The (001) face of Zn2Na2Si2O7 (C2221) was studied in r2SCAN, where its VBM depth below vacuum equals 5.64 eV.